Simulation summary

crystal & space group & theory & result & expt. \\
\hline
Sr$_{2}$NbO$_{4}$ & I4/mmm, tetragonal & DFT-PBEsol & mass density 5.50 g/cc; formation energy ΔE$_{cp}$ relative to the most competing phases 27 meV atom⁻¹; D(E$_{F}$) 0.36 per eV per atom & - \\
PtAuAl$_{4}$ & P4/mmm, tetragonal & DFT (r2SCAN) & mass density 7.86 g/cc; formation energy ΔE$_{cp}$ relative to the most competing phases -5 meV atom⁻¹; E$_{coh}$ 4.64 eV/atom; D(E$_{F}$) 0.32 per eV per atom & - \\
Li2BC & R3m & DFT (r2SCAN) & mass density 1.52 g/cc; formation energy ΔE$_{cp}$ relative to the most competing phases 15 meV atom⁻¹; E$_{coh}$ 4.55 eV/atom; D(E$_{F}$) 0.14 per eV per atom & - \\
GaHfNI & Cmcm, orthorhombic & r2SCAN+rVV10 & mass density 6.80 g/cc; formation energy ΔE$_{cp}$ relative to the most competing phases 91 meV atom⁻¹; E$_{coh}$ 5.16 eV/atom; D(E$_{F}$) 0.12 per eV per atom & - \\
CuBO$_{3}$ & Pnma, orthorhombic & r2SCAN+U & mass density 3.21 g/cc; formation energy ΔE$_{cp}$ relative to the most competing phases 204 meV atom⁻¹ & - \\
NaLiC12 & P-6m2 & DFT (r2SCAN) & mass density 2.21 g/cc; formation energy ΔE$_{cp}$ relative to the most competing phases 11 meV atom⁻¹; E$_{coh}$ 6.72 eV/atom; D(E$_{F}$) 0.17 per eV per atom & - \\
Gd$_{2}$HfO$_{5}$ & Cmcm, orthorhombic & DFT (r2SCAN) & mass density 7.42 g/cc; formation energy ΔE$_{cp}$ relative to the most competing phases 55 meV atom⁻¹; E$_{coh}$ 7.30 eV/atom & - \\
Ra$_{2}$U$_{2}$O$_{7}$ & Imma, orthorhombic & r2SCAN+U & mass density 8.72 g/cc; formation energy ΔE$_{cp}$ relative to the most competing phases -85 meV atom⁻¹ & - \\
LaInSb$_{2}$ & Pnma, orthorhombic & DFT (r2SCAN) & mass density 6.92 g/cc; formation energy ΔE$_{cp}$ relative to the most competing phases 61 meV atom⁻¹; E$_{coh}$ 3.69 eV/atom; D(E$_{F}$) 0.25 per eV per atom & - \\
BeZn$_{3}$Al$_{4}$Sb$_{4}$Te$_{4}$ & Pm, monoclinic & r2SCAN+rVV10 & mass density 4.87 g/cc; formation energy ΔE$_{cp}$ relative to the most competing phases 15 meV atom⁻¹; E$_{coh}$ 3.18 eV/atom & - \\
(C$_{2}$H$_{6}$)(CH$_{4}$)(HCl)$_{2}$(PCl$_{2}$F) & P1, triclinic & r2SCAN+rVV10 & mass density 1.35 g/cc; formation energy ΔE$_{cp}$ relative to the most competing phases 34 meV atom⁻¹; E$_{coh}$ 3.42 eV/atom & - \\
Ag2AuGe5P6 & I-42m & r2SCAN+rVV10 & mass density 5.86 g/cc; formation energy ΔE$_{cp}$ relative to the most competing phases 14 meV atom⁻¹; E$_{coh}$ 3.75 eV/atom & - \\
α-TbB$_{3}$O$_{6}$ & - & DFT (r2SCAN) & mass density 4.97 g/cc; formation energy ΔE$_{cp}$ relative to the most competing phases 26 meV atom⁻¹ & - \\
TaNbMn$_{2}$Co$_{4}$ & P4/mmm, tetragonal & DFT (r2SCAN) & mass density 9.73 g/cc; formation energy ΔE$_{cp}$ relative to the most competing phases 0 meV atom⁻¹; E$_{coh}$ 5.23 eV/atom; D(E$_{F}$) 0.49 per eV per atom & - \\
Hf$_{3}$Ta$_{2}$Si$_{3}$B & P6$_{3}$/mcm, hexagonal & DFT (r2SCAN) & mass density 11.65 g/cc; formation energy ΔE$_{cp}$ relative to the most competing phases 24 meV atom⁻¹; E$_{coh}$ 6.97 eV/atom; D(E$_{F}$) 0.26 per eV per atom & - \\
LiScTi$_{2}$O$_{6}$ & Pmc2$_{1}$, orthorhombic & DFT (r2SCAN) & mass density 3.99 g/cc; formation energy ΔE$_{cp}$ relative to the most competing phases -7 meV atom⁻¹; E$_{coh}$ 6.53 eV/atom & - \\
Cu$_{2}$SnS$_{2}$Cl$_{2}$ & R$\bar{3}$m, rhombohedral & DFT (r2SCAN) & mass density 4.25 g/cc; formation energy ΔE$_{cp}$ relative to the most competing phases 70 meV atom⁻¹; E$_{coh}$ 3.38 eV/atom; D(E$_{F}$) 0.30 per eV per atom & - \\
Al2Se3 & R-3c & DFT (r2SCAN) & mass density 4.72 g/cc; E$_{coh}$ 3.88 eV/atom & Al2Se3 (defect wurtzite, P63mc): density 3.91 g/cm³; Al2Se3 (phase not stated): cohesive energy 3.93 eV per atom (heats of formation) \\
Ga$_{4}$Zr$_{3}$O$_{12}$ & P4/nbm, tetragonal & DFT (r2SCAN) & mass density 5.29 g/cc; formation energy ΔE$_{cp}$ relative to the most competing phases 85 meV atom⁻¹; E$_{coh}$ 6.05 eV/atom & - \\
CoNi$_{2}$Ga$_{7}$ & I4/mmm, tetragonal & DFT (r2SCAN) & mass density 7.57 g/cc; formation energy ΔE$_{cp}$ relative to the most competing phases 61 meV atom⁻¹; E$_{coh}$ 3.62 eV/atom; D(E$_{F}$) 0.48 per eV per atom & - \\
Li$_{2}$PdAg$_{2}$ & R$\bar{3}$m, rhombohedral & DFT (r2SCAN) & mass density 7.25 g/cc; formation energy ΔE$_{cp}$ relative to the most competing phases 29 meV atom⁻¹; E$_{coh}$ 2.82 eV/atom; D(E$_{F}$) 0.26 per eV per atom & - \\
Ca$_{2}$HfSnN$_{4}$ & C2/m, monoclinic & r2SCAN+rVV10 & mass density 6.93 g/cc; formation energy ΔE$_{cp}$ relative to the most competing phases 46 meV atom⁻¹; E$_{coh}$ 5.47 eV/atom & - \\
BaAl4GeTe8 & C2 & DFT (r2SCAN) & mass density 4.54 g/cc; formation energy ΔE$_{cp}$ relative to the most competing phases 54 meV atom⁻¹; E$_{coh}$ 3.44 eV/atom & - \\
SrLa$_{2}$Ta$_{2}$O$_{3}$N$_{4}$ & Cmc2$_{1}$, orthorhombic & rev-vdW-DF2 & mass density 8.09 g/cc; formation energy ΔE$_{cp}$ relative to the most competing phases 35 meV atom⁻¹ & - \\
Co$_{2}$Pd$_{3}$ & R$\bar{3}$m, rhombohedral & DFT (r2SCAN) & mass density 10.76 g/cc; formation energy ΔE$_{cp}$ relative to the most competing phases 74 meV atom⁻¹; E$_{coh}$ 4.30 eV/atom; D(E$_{F}$) 0.97 per eV per atom & - \\
W$_{2}$IrN & P$\bar{6}$m2, hexagonal & DFT (r2SCAN) & mass density 18.98 g/cc; formation energy ΔE$_{cp}$ relative to the most competing phases 40 meV atom⁻¹; E$_{coh}$ 7.31 eV/atom; D(E$_{F}$) 0.45 per eV per atom & - \\
PtBiSb & P213 & r2SCAN+rVV10 & mass density 12.11 g/cc; formation energy ΔE$_{cp}$ relative to the most competing phases 10 meV atom⁻¹; E$_{coh}$ 4.21 eV/atom; D(E$_{F}$) 0.171 per eV per atom & - \\
NiZr(BO$_{3}$)$_{2}$ & R$\bar{3}$, rhombohedral & DFT (r2SCAN) & mass density 4.57 g/cc; formation energy ΔE$_{cp}$ relative to the most competing phases 17 meV atom⁻¹; E$_{coh}$ 6.61 eV/atom & - \\
Ga$_{2}$MoO$_{6}$ & P4$_{2}$/mnm, tetragonal & DFT (r2SCAN) & mass density 5.93 g/cc; formation energy ΔE$_{cp}$ relative to the most competing phases 72 meV atom⁻¹; E$_{coh}$ 5.16 eV/atom & - \\
K$_{7}$CN$_{2}$ & C2/m, monoclinic & DFT (r2SCAN) & mass density 1.06 g/cc; formation energy ΔE$_{cp}$ relative to the most competing phases 39 meV atom⁻¹; E$_{coh}$ 2.57 eV/atom & - \\
Ge$_{4}$Te$_{3}$S & R3m, rhombohedral & r2SCAN+rVV10 & mass density 5.77 g/cc; E$_{coh}$ 3.41 eV/atom & - \\
Sr$_{2}$HfGeO$_{6}$ & I4/m, tetragonal & DFT (r2SCAN) & mass density 7.06 g/cc; formation energy ΔE$_{cp}$ relative to the most competing phases 7 meV atom⁻¹; E$_{coh}$ 6.17 eV/atom & - \\